DFT results

Task: estimate the BEEF-vdW result for Ca2AlNbO6 (space group #225) (in the Sr2AlNbO6 lattice).
Answer: G_VRH 88.76 GPa, modulus of elasticity (Hill average) 219.8 GPa, second-order elastic constant C11 241.6 GPa, second-order elastic constant C12 89.27 GPa and second-order elastic constant C44 98.31 GPa

Task: estimate the PET-OMat-S (machine-learned potential) result for TiPd7 (space group #187).
Answer: G_VRH 53.16 GPa, modulus of elasticity (Hill average) 144.6 GPa, second-order elastic constant C11 248.2 GPa, second-order elastic constant C12 137.3 GPa, second-order elastic constant C13 125.7 GPa and second-order elastic constant C33 280.8 GPa